formula & theory & transition-state C–C bond length for the bond being broken [angstrom] & ν‡ (magnitude of the imaginary frequency, fixed slab) [cm⁻¹] & q$_{ads}$(TS), net Bader charge [e] & ΔZPE‡ (forward) [eV] \\
\hline
CC(CF$_{3}$)O* dissociation into CF$_{3}$CO* and C* on Rh(111) & rev-vdW-DF2 & 2.03 & 279 & -0.70 & -0.05 \\